PuZn2 in P6/mmm by SevenNet-l3i5 (machine-learned potential) (remark: doubtful: it relaxed to a cell whose proportions differ from the given one's by over 8%) => lowest optical phonon at the zone centre (negative if imaginary) 73.70 cm⁻¹
PrRhSi in No. 129 by PET-OMat-S (machine-learned potential) => lowest optical phonon at the zone centre (negative if imaginary) 102.6 cm⁻¹
SnGe4Se2Te3 in No. 160 by PET-MAD-S 1.6 (machine-learned potential) (remark: doubtful: it relaxed to a cell whose proportions differ from the given one's by over 8%) => lowest optical phonon at the zone centre (negative if imaginary) 32.68 cm⁻¹
Zn7Cu in No. 69 by HSE12 => lowest optical phonon at the zone centre (negative if imaginary) 82.55 cm⁻¹
NaAg2YCl6 in No. 146 by MACE-MPA-0 (machine-learned potential) => lowest optical phonon at the zone centre (negative if imaginary) 33.64 cm⁻¹
Cu3Al2GaSe6 in C2 by PET-OMat-S+D3(BJ) (machine-learned potential) => lowest optical phonon at the zone centre (negative if imaginary) 37.56 cm⁻¹
C4H4O2 in No. 2, at 4 GPa by HSE06+D3 => lowest optical phonon at the zone centre (negative if imaginary) 93.71 cm⁻¹
RuTaO4 in No. 13 by DFT-PBEsol => lowest optical phonon at the zone centre (negative if imaginary) -109.9 cm⁻¹
BaPt2Si in P63/mmc by DFT (r2SCAN) => lowest optical phonon at the zone centre (negative if imaginary) 29.73 cm⁻¹
alpha-Co in No. 194 by SevenNet-l3i5 (machine-learned potential) => lowest optical phonon at the zone centre (negative if imaginary) 128.2 cm⁻¹
Pt3Ir2Al in No. 65 by DFT-PBEsol => lowest optical phonon at the zone centre (negative if imaginary) 41.91 cm⁻¹
Si2H2Cl4 in No. 14, at 6 GPa by r2SCAN+rVV10 => lowest optical phonon at the zone centre (negative if imaginary) 60.99 cm⁻¹
Hf2ZrTiO8 in No. 111, ε_biax = +0.5% in the (001) plane by DFT-PBEsol => lowest optical phonon at the zone centre (negative if imaginary) 102.1 cm⁻¹, mean electronic relative permittivity 5.646, long-wavelength refractive index (mean over directions) 2.376, birefringence (extraordinary less ordinary index) 0.001
LaPbBi2 in P4/mmm by DFT-PBEsol => lowest optical phonon at the zone centre (negative if imaginary) 61.69 cm⁻¹
PtAl2SnO6 in No. 146 by DFT-PBEsol => lowest optical phonon at the zone centre (negative if imaginary) -195.2 cm⁻¹
KAcFeH6 in P3m1 by PET-OMat-S (machine-learned potential) => lowest optical phonon at the zone centre (negative if imaginary) 121.7 cm⁻¹
Pd6NiAg in No. 123 by EAM (force field) => lowest optical phonon at the zone centre (negative if imaginary) 93.14 cm⁻¹
InGa2Al3P6 in No. 146 by PET-MAD-S 1.6+D3(BJ) (machine-learned potential) => lowest optical phonon at the zone centre (negative if imaginary) 85.81 cm⁻¹
Te2AsPCl2 in No. 8 by PET-MAD-S 1.6+D3(BJ) (machine-learned potential) => lowest optical phonon at the zone centre (negative if imaginary) 27.21 cm⁻¹
RbSrSb in P63/mmc by DFT-PBEsol => lowest optical phonon at the zone centre (negative if imaginary) 63.37 cm⁻¹
Tl2CdTe2 in P21/m by PET-OMat-S (machine-learned potential) => lowest optical phonon at the zone centre (negative if imaginary) 10.74 cm⁻¹
Ba2PtCuAl4 in No. 38 by DFT-PBEsol => lowest optical phonon at the zone centre (negative if imaginary) 58.38 cm⁻¹
Mn7Ni in No. 229 by PET-OMat-S (machine-learned potential) => lowest optical phonon at the zone centre (negative if imaginary) -61.30 cm⁻¹
Ni2PdAl in No. 123 by EAM (force field) => lowest optical phonon at the zone centre (negative if imaginary) 126.9 cm⁻¹